Li substituting for Zn in CsCl-type LaZn (Pm-3m) (1 in 16) was studied in GGA-PBE, where its substitutional energy equals 0.68 eV.
Within MACE-MPA-0+D3(BJ) (machine-learned potential), Te substituting for I in paraelectric SbSI (Pnma) (1 in 8) is found to have a substitutional energy of 1.40 eV.
Substitutional antimony on the germanium site (SbGe) (site 1 of 5) in triclinic Si7Ge5N16 (P1, #1) (1/5 substitution) was studied in GGA-PBEsol (remark: doubtful), where its substitutional energy equals 3.64 eV.
Substitutional germanium on the silicon site (GeSi) (next to 6 Co, 1 Rh and 6 Si) in rhombohedral Co3RhSi4 (R3, #146) (1/16 substitution) was studied in GGA-PBEsol (remark: doubtful: it includes the strain energy of another functional's geometry), where its substitutional energy equals 0.83 eV.
Within MACE-MPA-0 (machine-learned potential), substitutional yttrium on the magnesium site (YMg) (site 1 of 2) in monoclinic Zn2MgO3 (Cm, #8) (1/6 substitution) is found to have a substitutional energy of -0.69 eV.
Within MACE-MPA-0 (machine-learned potential), substitutional gallium on the silicon site (GaSi) in monoclinic SnCaSiO5 (C2/c, #15) (1/4 substitution) is found to have a substitutional energy of 4.32 eV.
Within PET-MAD-S 1.6 (machine-learned potential), substitutional lead on the silver site (PbAg) in orthorhombic AgAlSe2 (silver aluminium diselenide) (I212121, #24) (doped at 1 in 8, biaxially strained by -1.5% in the (100) plane) is found to have a substitutional energy of 0.73 eV.
Within PBE+D3, F substituting for O in stishovite (SiO2) (P42/mnm) (1 in 16) (remark: doubtful: it includes the strain energy of another functional's geometry) is found to have a substitutional energy of 4.40 eV.
Substitutional aluminum on the cadmium site (AlCd) (site 4 of 4) in monoclinic ZnCd4MgTe6 (Cm, #8) (1/12 substitution) was studied in GGA-PBE (remark: doubtful), where its substitutional energy equals 0.85 eV.
Br substituting for Te (site 4 of 8) in VMo3Te8 (Pm) (1 in 16) was studied in PET-OMAD-S (machine-learned potential) (remark: doubtful: it includes the strain energy of another functional's geometry), where its substitutional energy equals -0.38 eV.
Substitutional tellurium on the phosphorus site (TeP) in cubic Sn4As3P (Pm-3m, #221) (1/4 substitution) was studied in GGA-PBE (remark: doubtful), where its substitutional energy equals -0.54 eV.
Within PBE+D3(BJ), substitutional arsenic on the tellurium site (AsTe) in rhombohedral Sb2Se2Te (R-3m, #166) (1/7 substitution) is found to have a substitutional energy of 0.76 eV.
Substitutional tantalum on the osmium site (TaOs) in rutile-type osmium(IV) oxide (1/8 substitution) was studied in revPBE (remark: doubtful: it includes the strain energy of another functional's geometry), where its substitutional energy equals -5.10 eV.
Within PBE+D3(BJ), Bi substituting for Sn in SnMoS4 (P-6m2) (under -2% of biaxial strain in the (0001) plane, 1 in 4) is found to have a substitutional energy of 1.50 eV.
Within DFT-LDA, Ge substituting for P in Al3PAs2 (Imm2) (1 in 5) is found to have a substitutional energy of 2.21 eV.
Within DFT-LDA, substitutional phosphorus on the tellurium site (PTe) in tetragonal Ti2CTe2 (I4/mmm, #139) (1/10 substitution) (remark: doubtful: it includes the strain energy of another functional's geometry) is found to have a substitutional energy of 0.38 eV.